First-principles data

compound; space group; theory; volume per atom [Å³ per atom]
PtGe2SeTe2; #44; GGA-PBEsol; 24